β-silicon nitride, Ca atom occupying a Si lattice site, charge -2, no free-carrier scattering, 1e20 defects/cm³, averaged over directions
functional: HSE06 (partly with r²SCAN force constants) + T-matrix and Boltzmann transport
remark: the same calculation in r2SCAN missed its lab check on dopants that give free carriers; the defect's scattering is probably a little low; this method makes the pure crystal's conductivity far too high
Δ(1/κ) at room temperature: 13 m K/kW